binary-encounter-Bethe (BEB) theory on Hartree-Fock orbitals with an ωB97M-V threshold gives gaseous P(NH2) (name: amidophosphorus) (remark: this method missed its lab check; a ground state's spin is unsure) a maximum total electron ionization cross section σ_max of 6.35 Å².